r2SCAN+U gives NiRuO3(OH) (Pm) a magnetic moment per atom of 0.14 Bohr magnetons per atom. r2SCAN meta-GGA gives the hafnium beryllium boride HfBeB2 (Pnma) a magnetic moment per atom of 0.00 Bohr magnetons per atom. r2SCAN meta-GGA gives BeCN2 (Cc) a magnetic moment per atom of 0.00 Bohr magnetons per atom. r2SCAN meta-GGA predicts that the niobium boride Nb5B3 (Pnma) has a magnetic moment per atom of 0.00 Bohr magnetons per atom.